Computed values

HSE06 run on θ-Al2O3 in C2/m, Mg on Al's site next to a vacancy of Al, charge -1, spin 3/2, on the Al site with 4 O at a mean 1.77 Å and the Al site with 6 O at a mean 1.93 Å, about Cs symmetry, nucleus: O with 2 Al at 1.90 Å, with the most spin (remark: the ground state is unsure) finished: ¹⁷O hyperfine coupling (A_xx + A_yy + A_zz)/3 = -15.8 MHz, ¹⁷O dipolar hyperfine coupling T (A∥ = a_iso + 2T) = -44.5 MHz, ¹⁷O quadrupole coupling constant = -15.5 MHz, η = 0.23, Voronoi spin population of the atom = 0.907 electrons, s-orbital spin population in the atom's PAW sphere = 0.013 electrons
r2SCAN ΔSCF on r2SCAN+rVV10 geometries run on a-HfO₂ with OH coverage of 6.7 nm⁻², surface Hf atom (bonded to 6 O, and to F of the adsorbate; 3.1 Å below the adsorbate-free surface's top heavy atom) beside reacted CF2 (turned into CHF2 (with H from the slab, on Hf and O)), coverage 0.84 × 10¹⁴ cm⁻² (remark: its lab check passed, but had no case like this; one small patch, and a learned potential made the glass; its calibration, in a metal, may not carry over; other products may be lower; less sure for a transition metal in a compound) finished: Hf 4f7/2 core ionization energy (relative to the vacuum level of the surface with no adsorbate, calibrated using one experimental peak) = 21.15 eV
r2SCAN run on wurtzite gallium(III) nitride, Si substitutional on Ga paired with a Cd substitutional on Ga (Si_Ga–Cd_Ga), charge 0, C1 symmetry, local vibrational mode: the 5th highest of 10 found about its light atoms, mostly of atoms other than the defect's Si, in a phonon gap (remark: the defect has a further local mode, which wasn't calculated) finished: squared amplitude of the normalised mass-weighted eigenvector on a nearby N atom (highest value among 3 such atoms) = 0.21, modal KE fraction (N neighbour, 1.79 Å from defect Si) = 0.16, mode kinetic energy fraction on the 2nd-largest contributor of 3 nearby N atoms = 0.12, mode kinetic energy fraction on N at 1.78 Å from the defect Si atom (higher value of 2 such neighbors) = 0.10, modal KE fraction (N neighbour, 1.73 Å from defect Si) = 0.05, normalised kinetic energy distribution (KED) weight of the N atom contributing 3rd most to the mode out of 3 nearby = 0.03
HSE06 run on cubic yttrium(III) oxide in Ia3̄, #206, Si substitutional on Y (Si_Y), Y site with O coordination number 6 and average bond distance 2.28 Å, supercell moment 1 μB for charge 0, 0 μB for charge -1, metastable atomic arrangement for charge 0 (remark: it has rearranged away from the named sites; one charge is never the lowest (negative U)) finished: ε(0/1-) − E_v = 3.75 eV, E_c − ε(0/1-) = 1.91 eV
PBEsol run on low-cristobalite SiO₂(101) (single-silanol coverage: 4.9 nm⁻²), band of the C-C stretch of CH bonded to two C and Ru (mixed with the bend of CH bonded to two C and Ru; scissor of CH2 bonded to two C; the higher in wavenumber of 2 such; one mode per cell) at the reacting site after the step Ru(chd)(CO)3 → Ru(chd)(CO)2* + CO (chd = 1,3-cyclohexadiene), slab model with a cell area of 1.6 nm² (remark: the product may have lower forms) finished: avg. bond length (stretching bonds) = 1.420 angstrom
HSE06 on r2SCAN geometries run on amorphous oxide of In and Ga in the atomic ratio 1:5, O atom (bonded to 2 In and 1 Ga; 2.87 Å from the defect) at interstitial H (charge -1; as H on metal; nearest metals Ga at 1.5 Å, Ga at 2.7 Å, Ga at 2.9 Å, In at 3.2 Å and Ga at 3.3 Å) (remark: such values missed their lab check; a learned potential made the glass; usually not the lowest form at this charge; includes a lasting rearrangement of the glass) finished: C_Q(¹⁷O) = 4.95 MHz
r2SCAN+rVV10 run on pristine aluminum (111) substrate, O atom (bonded to 3 Al of the surface) of reacted CO2 (split into O (on Al) and CO (on Al)), coverage 0.91 × 10¹⁴ cm⁻² (remark: other products may be lower) finished: min. O-Al bond length (to surface) = 1.83 angstrom, longest adsorbate–surface O–Al bond = 1.84 angstrom, perpendicular height above the outermost heavy atom of the adsorbate-free substrate = 0.8 angstrom
PBEsol run on Σ3 (111)[1-10] symmetric tilt grain boundary in fluorite CoSi2, strained perpendicular to the boundary plane at 0 K, in-plane lattice constants frozen, 30-site cell, smallest lateral dimension 3.8 Å, interboundary distance 15 Å (remark: not checked against measurements; a lower structure of the boundary may exist; the cell has a further fault beside this boundary) finished: (σ_max − σ_max,bulk)/σ_max,bulk, bulk pulled the same way in its primitive cell = -14.1 %
HSE06 run on hexagonal lanthanum(III) oxide in P3̄m1, #164, H interstitial defect paired with a Si substitutional on La (Hᵢ–Si_La), charge +1, spin 1/2, about C1 symmetry, nucleus: La with 7 O at 2.33 to 2.80 Å and 1 H at 2.79 Å, with the most spin (remark: this charge is never the stable one; probably depends on the cell's size) finished: Voronoi spin population of the atom = 0.146 electrons, s-orbital spin population in the atom's PAW sphere = 0.002 electrons, p-orbital spin population in the atom's PAW sphere = 0.007 electrons, d-orbital spin population in the atom's PAW sphere = 0.053 electrons, f-orbital spin population in the atom's PAW sphere = 0.012 electrons
r2SCAN molecular dynamics run on Si(100)-2×1 fully covered by Cl-Si-Si-Cl dimers, one impact of a neutral 75 eV Ar atom, normal incidence, aimed 0.1 Å from the highest atom (Cl), path passing 0.10 Å from Cl 1.9 Å above the top and 0.67 Å from Si at the top, slab at 0 K, depth below the host's highest atom (negative above) (remark: one trajectory, not a mean) finished: kinetic energy (KE) of the substrate atoms at a simulation time of 37.2 fs = 64.53 eV, kinetic energy (KE) of the substrate atoms at a simulation time of 69.6 fs = 46.05 eV, kinetic energy (KE) of the substrate atoms at a simulation time of 152.2 fs = 17.91 eV, kinetic energy (KE) of the substrate atoms at a simulation time of 236.2 fs = 13.30 eV, kinetic energy (KE) of the substrate atoms at a simulation time of 278.2 fs = 15.15 eV, kinetic energy (KE) of the substrate atoms at a simulation time of 362.2 fs = 14.83 eV
PBEsol run on pristine Ru(0001) slab, band of the C-O stretch of CO bonded to Ni (one mode per cell) at the reacting site after the step Ni(CO)4 → Ni(CO)3* + CO*, slab model with a cell area of 1.0 nm² (remark: such values missed their lab check in r2SCAN+rVV10; the product may have lower forms) finished: harmonic frequency ω = 2074 cm-1
HSE06 run on HfZrO4 in Pc, Sc on Hf's site, polar orthorhombic phase, Hf and Zr in alternate (001) planes, charge +1, spin 1, about C1 symmetry, nucleus: O with 2 Zr at 2.06 to 2.14 Å and 1 Hf at 2.15 Å, 2.68 Å from the atom with the most spin (remark: a lower, rearranged state exists) finished: ¹⁷O hyperfine coupling (A_xx + A_yy + A_zz)/3 = -2.58 MHz, ¹⁷O dipolar hyperfine coupling T (A∥ = a_iso + 2T) = -3.55 MHz, ¹⁷O quadrupole coupling constant = 0.94 MHz, η = 0.84, Voronoi spin population of the atom = 0.038 electrons, s-orbital spin population in the atom's PAW sphere = 0.001 electrons
optB88-vdW//rev-vdW-DF2 run on *MoOCl₄ → *MoCl₄ + *O on CH₃*-precovered Mo(321), 7.2 CH₃* nm⁻², periodic surface cell of 1.11 square nanometres (remark: the same calculation in rev-vdW-DF2 missed its lab check on clean surfaces' barriers; the barrier may be too high, as the path starts above the reactants' lowest state; the layer rearranges into a higher form than its reference, and a lower one may exist; the search may have missed a lower arrangement of the layer; any barrier to entering the layer is left out) finished: E_a,app (from the gas-phase reactant) = -1.54 eV
r2SCAN-D4/SMD//B3LYP-D4 run on OH⁻-mediated Si–N bond breaking with N(CH₃)₄⁺ participation in the SiCN model compound Si(CH₂SiH₃)(OH)₂-NHSiH₃ in water, 1 M pre-complexed etchant, +3 explicit H2O, associative route (remark: this method missed its lab check; the change with temperature is unreliable; ωB97M-V's Si-N barriers are far below those from measured etch rates) finished: log10 of the reaction rate per bond in 1/s from the Eyring equation at 80 °C with the preassociated etchant complex at 1 M = 2.9
ωB97X-D3(BJ) run on the reactant complex of the gas-phase ligand exchange WH3Cl2 + BH3 → WH4Cl + BH2Cl, doublet (remark: a structure keeps a stray imaginary mode) finished: ΔS with respect to the free reactants at 298 K and 1 bar = -147.5 J/(mol K), additional inter-reactant W–B bond distance = 2.19 angstrom, Mayer bond order of the extra tungsten–boron bond connecting the two reactant fragments = 0.60, additional inter-reactant H–B bond distance = 1.29 angstrom, Mayer bond order of the extra hydrogen–boron bond connecting the two reactant fragments = 0.58, Hirshfeld fragment charge (first reactant) = 0.07 e
HSE06 run on oxygen on the nitrogen site near the SiO₂/Si₃N₄ interface, 3-coordinated site (all Si) in amorphous Si₃N₄, 2.4 Å away from interface 2 (remark: one site in one model; shallow levels aren't counted) finished: charge state stable throughout the band gap of amorphous Si₃N₄ = 1 e
LAK on r2SCAN geometries run on glassy InGaZnO₄, Ga atom (with a share of the trapped electrons; neighbours O at 1.85, 1.87 and 1.91 Å; nearest metal In at 2.68 Å; 3.06 Å from the defect) at an O vacancy holding one H (charge -1; as H on metal; the missing O was bonded to 1 In, 2 Ga and 1 Zn; nearest metals Zn at 1.9 Å, Ga at 1.9 Å, In at 2.5 Å, Ga at 2.9 Å and Ga at 3.1 Å) (remark: such values missed their lab check; a learned potential made the glass; it may ionize in a larger cell; metals trap two of the electrons, and in HSE06 such forms are almost never as stable as charge +1; includes a lasting rearrangement of the glass; the sign means little, as η is near 1) finished: ⁷¹Ga C_Q = 17.0 MHz, quadrupole asymmetry parameter η = 0.95
RPBE ΔSCF on r2SCAN+rVV10 geometries run on O-covered Ir(111) (0.25 ML, fcc sites, 2×2), surface O atom (bonded to 3 Ir, and to Ge of the adsorbate; 0.1 Å above the adsorbate-free surface's top heavy atom) beside intact adsorbed GeCl4, coverage 0.98 × 10¹⁴ cm⁻² (remark: its lab check passed, but had no case like this; at best metastable, as a reacted form is lower) finished: BE(O 1s) relative to the Fermi edge with single-line experimental calibration = 530.73 eV
RPBE-D3(0) on r2SCAN+rVV10 geometries run on one Br atom on free-standing graphene with a divacancy whose 4 rim atoms are replaced by N and O in turn, atom at the site where it lands finished: total magnetic moment = 0.91 μB
PBEsol at r2SCAN's lattice run on zinc-blende InP in F-43m, C on P's site next to C on P's site, charge +2, Cs symmetry, local vibrational mode: the 2nd highest of 5, in a phonon gap (remark: its lab check passed, but had no case like this) finished: harmonic wavenumber for a supercell of 64 lattice sites with single-k-point sampling = 249 cm-1
r2SCAN run on an extra Bi atom in amorphous Ni50Ta50, relaxed from the largest voids, mean over sites (remark: a learned potential made the glass) finished: Bader charge of Bi at its equilibrium site = -0.45 e, Bi Bader volume at the local minimum = 21.5 Å^3, on-site magnetic moment of bismuth in its relaxed configuration = 0 μB, d_NN of Bi at its relaxed site = 2.54 angstrom
G0W0@ωB97X-D3(BJ)//ωB97X-D3(BJ) run on gaseous Al(nPr)Cl, name: chloro(propyl)aluminium (remark: not checked against measurements) finished: IE of occupied level 7, numbered from the top with degenerate levels merged = 13.2 eV, IE of occupied level 8, numbered from the top with degenerate levels merged = 13.8 eV, IE of occupied level 9, numbered from the top with degenerate levels merged = 14.1 eV, IE of occupied level 10, numbered from the top with degenerate levels merged = 14.2 eV, IE of occupied level 11, numbered from the top with degenerate levels merged = 15.5 eV, IE of occupied level 12, numbered from the top with degenerate levels merged = 16.0 eV
LAK on r2SCAN geometries run on amorphous oxide of Ga and Zn in the atomic ratio 2:1, Zn atom (bonded to 4 O; 3.72 Å from the defect) at an O vacancy (charge +2; the missing O was bonded to 3 Ga; nearest metals Ga at 2.7 Å, Ga at 2.7 Å, Ga at 3.3 Å, Zn at 3.3 Å and Ga at 3.3 Å) (remark: such values missed their lab check; a learned potential made the glass) finished: ⁶⁷Zn NQCC (C_Q) = 25.8 MHz
LAK on r2SCAN geometries run on amorphous oxide of In and Ga in the atomic ratio 1:2, O atom (bonded to 3 In and 1 Ga at 1.89 to 2.23 Å), melt-quench model no. 6, without defects (remark: such values missed their lab check; a learned potential made the glass) finished: C_Q(¹⁷O) = 1.23 MHz
r2SCAN on HSE06 geometries run on zinc-blende SiGe, H interstitial defect paired with a Sn substitutional on Ge (Hᵢ–Sn_Ge), an ordered alloy, charge 0, spin 1/2, about C3v symmetry, nucleus: Si with 4 Ge at 2.40 Å, 6.14 Å from the atom with the most spin, mean of 3 alike (remark: this charge is never the stable one; sensitive to the k-mesh; rough, as it's sensitive to the k-mesh; the isotropic part lacks core polarization) finished: ²⁹Si Fermi contact term = -6.24 MHz, A_dip(²⁹Si) (A∥ = A_iso + 2A_dip) = -1.59 MHz
PW6B95-D3(BJ)//ωB97X-D3(BJ) run on gas-phase abstraction pathway from RuCl₄ + CH₃ to RuCl₃ + CH₃Cl (remark: the same calculation in ωB97M-V missed its lab check on activation energies; a ground state's spin is unsure) finished: ΔH‡(298 K) relative to separated reactants on the doublet surface = -39.7 kJ/mol
PBEsol on r2SCAN+rVV10 geometries run on orthorhombic (Pca2_1) ZrO₂(001) ferroelectric capacitor with Ti-terminated TiN(111) electrodes at zero bias, 8 cation planes thick, rock-salt TiN strained to fit the film, abrupt single-domain model, polarization counted from cubic fluorite, with 1/2 O removed and 1/2 F added for each outermost cation at its top interface (remark: not checked against measurements) finished: net energy change on reversing the polarization from down to up = -0.22 J/m²
r2SCAN run on amorphous In-Ga-Zn oxide (In:Ga:Zn = 1:1:4), In atom (with a share of the trapped electrons; neighbours O at 2.06, 2.09 and 2.13 Å; nearest metal Zn at 2.72 Å; 1.82 Å from the defect) at an O vacancy holding one H (charge -1; as H on metal; the missing O was bonded to 1 In and 2 Zn; nearest metals Zn at 1.6 Å, Zn at 1.8 Å, In at 1.8 Å, Zn at 2.8 Å and In at 2.9 Å) (remark: a learned potential made the glass; metals trap two of the electrons, and in HSE06 such forms are almost never as stable as charge +1) finished: n_s(defect) − n_s(no defect) within the same atom's sphere = 0.10
PBEsol run on isolated Cu adatom on a pseudomorphic Co monolayer on Rh(111) (remark: not checked against measurements; the added element's arrangement is assumed) finished: adatom migration barrier for hopping in the most favourable direction = 0.100 eV, exchange diffusion barrier with a surface atom = 0.562 eV
optB86b-vdW on r2SCAN geometries run on iridium dioxide in P4₂/mnm, #136, vacancy-assisted Hf migration, at an Ir lattice site with a paired Ir vacancy, rich limits bounded by the pure elements or by spontaneously forming vacancies, no competing compounds included (remark: the same calculation in r2SCAN missed its lab check; a structure wasn't relaxed in its final electronic state; diffusion in real samples may be far faster) finished: activation energy of diffusion with equilibrium vacancies, Ir-rich = 7.58 eV, activation energy of diffusion with equilibrium vacancies, O-rich = 4.74 eV
ωB97M-V/SMD//B3LYP-D4 run on aqueous-phase Si–O bond cleavage of Si(NH₂)₃–OSiH₃ (silicon oxynitride cluster) by HF₂⁻ in the presence of NH₄⁺, 1 M pre-complexed etchant, +3 explicit H2O, associative route (remark: this method missed its lab check; probably overstates the barrier, as another protonated group would leave first) finished: in vacuo electronic energy contribution to the free energy of activation at 25 °C = 57.2 kJ/mol, continuum solvation component of the Gibbs free energy barrier at 25 °C = 54.0 kJ/mol, zero-point component ΔE_ZPE of the Gibbs activation energy at 25 °C = -14.0 kJ/mol, thermal enthalpy term ΔH‡_therm of the Gibbs energy of activation at 25 °C = 0.8 kJ/mol, entropy term (-TΔS) of the free energy barrier at 25 °C = -2.1 kJ/mol
PBEsol at r2SCAN's lattice run on 3C-carborundum in F4̄3m, #216, P substitutional on Si paired with a B substitutional on C (P_Si–B_C), 3C polytype, charge 0, C3v symmetry, atom: the defect's B, with 1 P and 3 Si as neighbours finished: Einstein frequency along the stiffest axis (all other atoms fixed) = 810 cm-1